DFT results

formula  symmetry  method  theoretical band gap with spin-orbit coupling [eV]
Al5AuCaPt  Imm2  r2SCAN  0.00
NbSnTa4  C2/m  r2SCAN  0.00
Hg2InSe  C2/m  r²SCAN+rVV10  0.00
HfRhZr  P4/nmm  r2SCAN  0.00
Co4PtV  P6/mmm  r2SCAN  0.00
Cu2F9Tl3Zn  P-3m1  r2SCAN  0.00
Pd6ScTe  P4/mmm  r2SCAN  0.00
Cu4GaTe5  R3m  r²SCAN+rVV10  0.00
Al2Rh3Ta  P4/mmm  r2SCAN  0.00
Au2Ge2La  P4/nmm  r2SCAN  0.00
PaS6Sn2Tl2  C2/m  r²SCAN+rVV10  0.00
Au2GaSb  R3m  r2SCAN  0.00
Au2In5Y4  P2/m  r2SCAN  0.00
Pd5Se2Sn  I4/mmm  HSE06  0.00
Ba7BiSb2O2  I4/mmm  r²SCAN+rVV10  0.00
AuBa2Rh  P2_1/m  r2SCAN  0.00
FePd5Te  P4/mmm  r2SCAN  0.00
As4Cd2GeSn  I-42m  HSE06  0.00
CCo2SiSnY2  Cm  r2SCAN  0.00
Mg2SnBi  P1  HSE06  0.00
InTe4Y2  C2/m  r²SCAN+rVV10  0.00
Ba2BiAs  Cmcm  HSE06  0.25
TaFeSi  Cmcm  r2SCAN  0.00
Rh2SnV  I4/mmm  r2SCAN  0.00